Simulation summary

hydroxylated α-cristobalite SiO₂(101) (single silanols, 4.9 OH/nm²), band of the wag of SiH2 bonded to two O (mixed with the Si-O stretch of OH bonded to Si; one mode per cell) at the reacting site after the step O-SiH2I* + H2O → O-SiH2(OH)* + HI (earlier: SiH2I2 binds at O-H and loses I as HI), simulation cell of 1.6 nm² / r2SCAN+rVV10 (remark: the product may have lower forms) / share of the named motion in the band: 52 %
Si(110) surface with all other sites capped by H, band of the rock of AsH2 bonded to Si (mixed with the bend of SiH bonded to three Si; one mode per cell) at the reacting site after the step AsH3(g) → AsH2* + H* (at two bonded surface atoms (bare Si and bare Si)), simulation cell of 1.3 nm² / r2SCAN+rVV10 (remark: the product may have lower forms) / share of the named motion in the band: 63 %